{"formula": "K3AuSe2", "sg": "R-3c", "xc": "HSE06", "computed direct band gap [eV]": 3.27}